Computed values

* Y2BiSb (space group P4/mmm): HSEsol (remark: doubtful: the step to a band edge, which was taken from another method's bands, may not hold here) computed band gap 0.0 eV